DFT results

TaPd6Te (tantalum palladium telluride) in P4/mmm, No. 123, Cu_{Pd} defect (next to 8 Pd and 4 Ta), sublattice concentration 1/24 by SevenNet-l3i5 (machine-learned potential) → ΔE_sub 0.4 eV
2H-MoS2 in P63/mmc, Na substituting for Mo, 1 in 18 by rVV10 → ΔE_sub 4.9 eV
AuCu in P-3m1, Ag substituting for Cu, 1 in 18 by optB88-vdW (remark: doubtful: it includes the strain energy of another functional's geometry) → ΔE_sub -0.1 eV
UAsSb in P4/nmm, No. 129, Si_{As} defect, sublattice concentration 1/8 by DFT-LDA → electronic DOS in a window of about ±0.4 eV centered on the Fermi energy 2.042 states/eV per atom, spin polarisation near the Fermi level 3.68 %, total magnetic moment per cell 0.796 μ_B, highest spin moment of any atom 1.539 μ_B
Ti6PtTe2 (titanium platinum telluride) in P-62m, No. 189, neutral Pt_{Te} defect, supercell size: 27 atoms, reference: pure elements by TM (remark: doubtful: it includes the strain energy of another functional's geometry) → energy of formation 0.5 eV
AlNb2W5 intermetallic in Pm, No. 6 by hybrid DFT (HSE06) → average volume per atom 16 Å³/atom
Fe2Si7GeAs3P5 in P1, No. 1 by hybrid DFT (HSE06) → energy at which optical absorption first reaches 10 per micrometre 2.619 eV, reflectivity R(λ = 589 nm) 38.50 %, index of refraction at 589 nm 4.270, extinction coefficient at 589 nm 0.010, index of refraction at 193 nm 2.167, extinction coefficient at 193 nm 3.396
MgSe (magnesium selenide) in R3m, No. 160, I_{Se} defect (site 3 of 3), sublattice concentration 1/12 by DFT-LDA → calculated largest spacing between adjacent energy levels near the Fermi level 1.915 eV, calculated highest occupied to lowest unoccupied eigenvalue gap 0.000 eV; vs measured: undoped MgSe (zinc blende, F-43m): band gap 4.05 eV (300 K)